First-principles data

[MACE-MPA-0 (machine-learned potential)] hcp Sc (P6_3/mmc), substitutional lithium atom (LiSc), 1 in 36: substitutional energy = 0.75 eV